Compound, Method, Result
In0.125Al0.4375Ga0.4375N/InAlN (25% In) heterojunction (substrate: GaN(10−10)), HSE06 with spin–orbit coupling, calculated energy gap of In0.125Al0.4375Ga0.4375N 3.517 eV
GaN/In0.3125Al0.4375Ga0.25N heterojunction (substrate: ZnO(0001)), HSE06 with spin–orbit coupling, calculated energy gap of GaN 3.036 eV; calculated energy gap of In0.3125Al0.4375Ga0.25N 2.770 eV